BiZnIn2O6 in R3 was studied in r2SCAN, where its hole mass (in the ab plane) equals 5.1 m_e and its hole mass (along c) equals 2.9 m_e.
Within r2SCAN, NiCu3 in P-6m2 is found to have a resistivity times mean free path along worst axis of 9.80 ×10⁻¹⁶ Ω m².
Within r²SCAN with spin–orbit coupling, K3Rh2IrO6 in C2/m is found to have a valence spin splitting of 0.00 meV, a valence spin splitting coefficient α of 0.00 eV Å, a conduction spin splitting of 0.00 meV and a conduction spin splitting coefficient α of 0.00 eV Å.
C7H5N3O2 in P-1 was studied in r²SCAN+rVV10, where its electrons per atom (filled shells, C 2p) equals 2.7, its band centre from the valence band top (filled shells, C 2p) equals -5.16 eV, its electrons per atom (filled shells, H 1s) equals 0.6, its band centre from the valence band top (filled shells, H 1s) equals -6.24 eV, its electrons per atom (filled shells, O 2p) equals 4.6 and its band centre from the valence band top (filled shells, O 2p) equals -4.52 eV.
Within r²SCAN+rVV10, K3LiPu2S6 in C2/m is found to have a hole mass (along b) of 0.75 m_e, a hole mass (at 3° from the normal to the bc plane) of 5.5 m_e and a hole mass (at 3° from c) of 12 m_e.
Within r²SCAN+rVV10, Sn5(BF4)F9 in P21/c is found to have a nearest neighbours (B–F) of 1.39 Å and a nearest neighbours (Sn–F) of 2.06 Å.
Within r²SCAN+rVV10, NaCaInBr6 in P-31c is found to have a calculated band gap of 3.11 eV.
Y-CsSnI3 was studied in r²SCAN+rVV10, where its mean electron effective mass equals 0.64 m_e.
beta-CoB4O7 was studied in GW (G0W0@r²SCAN), where its calculated band gap equals 5.37 eV.
Ta2Ni3S8 in Pbam was studied in r2SCAN, where its shear modulus equals 31.1 GPa, its Young's modulus equals 73.0 GPa, its Poisson ratio equals 0.17, its density equals 5.37 g/cm³, its hydrostatic bulk modulus equals 31.7 GPa and its universal anisotropy index equals 1.6.
Within r2SCAN, BaCuScS3 in Cmcm is found to have a quadrupole coupling size (Cu) of 4.42 MHz, a highest NQR line (Cu) of 2.26 MHz, a field gradient Vzz (Sc) of 0.92 ×10²¹ V/m², a field gradient's asymmetry (Sc) of 0.29, a quadrupole coupling size (Sc) of 4.92 MHz and a highest NQR line (Sc) of 1.04 MHz.
Within HSE06, Ba2MnTaO6 in Pnma is found to have a calculated band gap of 2.75 eV.
Zr2Ni9In in P4/mmm was studied in r2SCAN, where its calculated band gap equals 0.00 eV.
Ba5In2Al2IrO13Cl in P63/mmc was studied in r2SCAN, where its distance to the next valence band of its spin equals 0.00 eV.
Within r2SCAN, Zr4PdZn in P4/mmm is found to have a nearest neighbours (Zr–Pd) of 2.91 Å and a nearest neighbours (Zr–Zn) of 2.91 Å.
NaCe(CO3)2 in Pmc21 was studied in r²SCAN+U, where its electrons per atom (filled shells, O 2p) equals 4.7 and its band centre from the valence band top (filled shells, O 2p) equals -4.94 eV.
La3SnO in Imm2 was studied in r²SCAN+rVV10, where its net magnetic moment equals 0.03 μB/atom.
VWSb in I4/mmm was studied in r²SCAN+rVV10, where its states at Fermi level with spin-orbit coupling equals 0.40 per eV per atom.
Within r2SCAN, V5WRu4 in P4/mmm is found to have a magnetisation of 0.20 T and a spin polarisation at Fermi level of 67 %.
Within r2SCAN, LaMgAg2Al2 in P-3m1 is found to have an absorption of a small sphere in water (400 to 700 nm) of 18 μm²/μm³ and an absorption of a small sphere in water (700 to 1350 nm) of 6.8 μm²/μm³.
Within r2SCAN, Ho2Co3Ge5 in C2/c is found to have a states at the Fermi level per eV per atom of its element (Ho 5d) of 0.39, a states at the Fermi level per eV per atom of its element (Co 3d) of 0.70, a states at the Fermi level per eV per atom of its element (Ge 4s) of 0.022 and a states at the Fermi level per eV per atom of its element (Ge 4p) of 0.19.
Within r2SCAN, YGaSn2 in P4/mmm is found to have a states at the Fermi level per eV per atom of its element (Y 4d) of 0.37, a states at the Fermi level per eV per atom of its element (Ga 4s) of 0.055, a states at the Fermi level per eV per atom of its element (Ga 4p) of 0.20, a states at the Fermi level per eV per atom of its element (Sn 5s) of 0.066 and a states at the Fermi level per eV per atom of its element (Sn 5p) of 0.29.
ZnSnSbP in Cc was studied in r²SCAN+rVV10, where its electron mass (at 2° from c) equals 0.070 m_e, its electron mass (along b) equals 0.096 m_e and its electron mass (at 2° from the normal to the bc plane) equals 0.17 m_e.
Bi4MgS7 in Cm was studied in HSE06, where its calculated least direct gap equals 1.79 eV, its calculated band gap with spin-orbit coupling equals 0.93 eV and its calculated least direct gap with spin-orbit coupling equals 0.93 eV.